Within WC, delafossite YCuO2 (R-3m) is found to have a calculated maximum gap around the Fermi energy of 2.640 eV and a calculated highest occupied to lowest unoccupied eigenvalue gap of 2.640 eV. In experiments on YCuO2 (phase not stated), the optical gap is 3.5 eV.
chalcopyrite In0.5Ga0.5Sb(110) (t_film = 6.7 Å) was studied in r2SCAN, where its γ_surf equals 0.52 J/m².
Within PBEsol, orthorhombic Ti2ZnAl3(100) (Cmmm) (t_film = 7.7 Å) is found to have a work function Φ of 4.20 eV.
A Ge-for-Si substitution (Ge_Si) in B20 NiSi (P213) (1/16 substitution) was studied in optB88-vdW (remark: doubtful: it includes the strain energy of another functional's geometry), where its substitutional energy equals 0.48 eV.
A (001) film of Ir2Ni (about 12 Å thick ({110} on the underlying cubic axes)) was studied in rev-vdW-DF2, where its work function Φ equals 5.01 eV.
Within r²SCAN+D3(BJ), a neutral missing Sn atom (Va_Sn) in trigonal VSnS3Te (P3m1) (24 atoms per supercell) is found to have a maximum site-projected spin moment of 1.356 Bohr magnetons.
Within PBEsol, the (10-10) surface of Ag3ZnAl6 (P-3m1) (10.2 Å film) is found to have a γ_surf of 0.94 J/m².
The (010) surface of Cs2SnZn2Te4 (C2/m) (4.5 Å film) was studied in HSE06, where its calculated direct gap E_g,dir equals 2.060 eV.